Simulation summary

HSE06 hybrid DFT predicts that W2Nb (Cmmm) has a density of states within about 0.2 eV of the Fermi level of 0.364 states/eV per atom.
MACE-MPA-0 (machine-learned potential) predicts that Mo<sub>4</sub>AlC<sub>2</sub>As (P-6m2) has an elastic constant C44 of 99.01 GPa, a Poisson's ratio (Hill average) of 0.293, a longitudinal speed of sound in a polycrystal of 6.188 km/s, a transverse speed of sound in a polycrystal of 3.350 km/s and an elastic Debye temperature of 472.2 K.
r2SCAN meta-GGA predicts that LiGaSTe (Cc) (remark: doubtful) has a hole mass (harmonic mean over directions) of 0.769 m_e.
r2SCAN meta-GGA predicts that SrPtGe<sub>3</sub> (I4mm) (on the lattice of SrNiGe3) has a density of states within about 0.2 eV of the Fermi level of 0.289 states/eV per atom.